Pb4SSeTe2 (Pm) / rev-vdW-DF2 / average distance from the Pb site to its 3 nearest neighbors: 3.051 angstrom
SnPb7S2Se6 (#6) / rev-vdW-DF2 / average distance from the Pb site to its 3 nearest neighbors: 3.032 angstrom